{"formula": "Sc2AlN3", "sg": "C2/m", "xc": "r²SCAN", "⟨d⟩ from the Al site to its 6 NNs [Å]": 2.129}
{"formula": "AlScIn2N4", "sg": "P2/m", "xc": "r²SCAN", "⟨d⟩ from the Al site to its 6 NNs [Å]": 2.146}
{"formula": "AlTaO4", "sg": "P2/c", "xc": "r²SCAN", "⟨d⟩ from the Al site to its 6 NNs [Å]": 1.916}
{"formula": "BiAlS3", "sg": "P2_1/m", "xc": "r²SCAN", "⟨d⟩ from the Al site to its 6 NNs [Å]": 2.435}